DFT results

crystal  space group  theory  bulk modulus K [GPa]
ScAsS  Pnma, No. 62  r2SCAN+rVV10  99
Sc2WC2  C2/m  DFT-PBEsol  160